{"compound": "CeH₂CP₂O₆", "space_group": "No. 12", "method": "r2SCAN+U", "2p-projected electron count per C site in the occupied bands": 3.6, "occupied C 2p band center relative to the valence band maximum [eV]": -3.82, "3p-projected electron count per P site in the occupied bands": 1.2, "occupied P 3p band center relative to the valence band maximum [eV]": -4.74, "2p-projected electron count per O site in the occupied bands": 4.9, "occupied O 2p band center relative to the valence band maximum [eV]": -2.39}
{"compound": "Sc2AlSi", "space_group": "Amm2", "method": "DFT-r2SCAN", "3d-projected electron count per Sc site in the occupied bands": 1.9, "E_F-referenced center of mass of the occupied Sc 3d partial DOS [eV]": -1.48, "3p-projected electron count per Al site in the occupied bands": 2.5, "E_F-referenced center of mass of the occupied Al 3p partial DOS [eV]": -2.54, "3p-projected electron count per Si site in the occupied bands": 3.3, "E_F-referenced center of mass of the occupied Si 3p partial DOS [eV]": -2.72}
{"compound": "AlGaHgSe₂Te₂", "space_group": "No. 5", "method": "r2SCAN+rVV10", "5s-projected electron count per Te site in the occupied bands": 1.7, "occupied Te 5s band center relative to the valence band maximum [eV]": -10.76, "5p-projected electron count per Te site in the occupied bands": 4.4, "occupied Te 5p band center relative to the valence band maximum [eV]": -2.15, "4p-projected electron count per Se site in the occupied bands": 4.6, "occupied Se 4p band center relative to the valence band maximum [eV]": -2.60}
{"compound": "SnTe₃Y₄", "space_group": "No. 65", "method": "r2SCAN+rVV10", "4d-projected electron count per Y site in the occupied bands": 2.1, "E_F-referenced center of mass of the occupied Y 4d partial DOS [eV]": -3.16, "5s-projected electron count per Sn site in the occupied bands": 1.3, "E_F-referenced center of mass of the occupied Sn 5s partial DOS [eV]": -7.75, "5p-projected electron count per Sn site in the occupied bands": 3.3, "E_F-referenced center of mass of the occupied Sn 5p partial DOS [eV]": -2.05}
{"compound": "AsLaNi", "space_group": "No. 187", "method": "DFT-r2SCAN", "5d-projected electron count per La site in the occupied bands": 2.1, "4f-projected electron count per La site in the occupied bands": 0.2, "E_F-referenced center of mass of the occupied La 4f partial DOS [eV]": -1.84, "3d-projected electron count per Ni site in the occupied bands": 8.9, "E_F-referenced center of mass of the occupied Ni 3d partial DOS [eV]": -1.71, "4s-projected electron count per As site in the occupied bands": 1.5}
{"compound": "AgPN2", "space_group": "I-42d", "method": "DFT-r2SCAN", "4d-projected electron count per Ag site in the occupied bands": 9.9, "occupied Ag 4d band center relative to the valence band maximum [eV]": -2.59, "3p-projected electron count per P site in the occupied bands": 1.4, "occupied P 3p band center relative to the valence band maximum [eV]": -7.66, "2p-projected electron count per N site in the occupied bands": 4.4, "occupied N 2p band center relative to the valence band maximum [eV]": -4.21}
{"compound": "C₈H₅NO₅", "space_group": "No. 14", "method": "r2SCAN+rVV10", "2p-projected electron count per N site in the occupied bands": 1.9, "occupied N 2p band center relative to the valence band maximum [eV]": -8.06}
{"compound": "Cu₃Pd₄Pt", "space_group": "No. 51", "method": "DFT-r2SCAN", "4d-projected electron count per Pd site in the occupied bands": 9.4, "E_F-referenced center of mass of the occupied Pd 4d partial DOS [eV]": -2.69, "5d-projected electron count per Pt site in the occupied bands": 9.0, "E_F-referenced center of mass of the occupied Pt 5d partial DOS [eV]": -3.12, "3d-projected electron count per Cu site in the occupied bands": 9.8, "E_F-referenced center of mass of the occupied Cu 3d partial DOS [eV]": -2.05}
{"compound": "PuZrN2Te", "space_group": "P21/m", "method": "DFT-r2SCAN", "2p-projected electron count per N site in the occupied bands": 3.9, "E_F-referenced center of mass of the occupied N 2p partial DOS [eV]": -3.51, "5s-projected electron count per Te site in the occupied bands": 1.7, "E_F-referenced center of mass of the occupied Te 5s partial DOS [eV]": -10.98, "5p-projected electron count per Te site in the occupied bands": 4.5, "E_F-referenced center of mass of the occupied Te 5p partial DOS [eV]": -2.46}
{"compound": "Ca3Zn2", "space_group": "Immm", "method": "DFT-r2SCAN", "3d-projected electron count per Zn site in the occupied bands": 10, "E_F-referenced center of mass of the occupied Zn 3d partial DOS [eV]": -7.16}
{"compound": "Ca₂GaP₃Pt₇", "space_group": "No. 119", "method": "DFT-r2SCAN", "5d-projected electron count per Pt site in the occupied bands": 8.9, "E_F-referenced center of mass of the occupied Pt 5d partial DOS [eV]": -3.94, "4s-projected electron count per Ga site in the occupied bands": 1.3, "E_F-referenced center of mass of the occupied Ga 4s partial DOS [eV]": -7.26, "4p-projected electron count per Ga site in the occupied bands": 2.2, "E_F-referenced center of mass of the occupied Ga 4p partial DOS [eV]": -4.99}
{"compound": "Br₄InSnTl", "space_group": "No. 63", "method": "r2SCAN+rVV10", "6s-projected electron count per Tl site in the occupied bands": 2.0, "occupied Tl 6s band center relative to the valence band maximum [eV]": -5.64, "6p-projected electron count per Tl site in the occupied bands": 0.7, "5s-projected electron count per In site in the occupied bands": 1.9, "occupied In 5s band center relative to the valence band maximum [eV]": -3.89, "5p-projected electron count per In site in the occupied bands": 0.7}